HSE06 hybrid DFT run on zinc oxide, point defect Rh_Zn, charge +1, spin 1, about C3v symmetry, nucleus: Rh with 5 O at 2.04 to 2.08 Å, part of the defect and with the most spin (remark: transition-metal guests' couplings missed their lab check; the orbital term is left out, and may be large) finished: ¹⁰³Rh principal hyperfine coupling of smallest magnitude = 30.1 MHz, principal component of the ¹⁰³Rh A tensor intermediate in absolute value = 30.1 MHz, rhodium-103 principal hyperfine constant largest in magnitude = 105 MHz, core-polarization part of the isotropic ¹⁰³Rh hyperfine coupling = 14.2 MHz
HSE06 hybrid DFT run on baddeleyite-type hafnium oxide, point defect Rh_Hf, charge +1, spin 1, about C1 symmetry, nucleus: Rh with 6 O at 1.84 to 2.14 Å, part of the defect and with the most spin (remark: transition-metal guests' couplings missed their lab check; the orbital term is left out, and may be large) finished: ¹⁰³Rh principal hyperfine coupling of smallest magnitude = 16.4 MHz, principal component of the ¹⁰³Rh A tensor intermediate in absolute value = 47.4 MHz, rhodium-103 principal hyperfine constant largest in magnitude = 50.6 MHz, core-polarization part of the isotropic ¹⁰³Rh hyperfine coupling = 12.5 MHz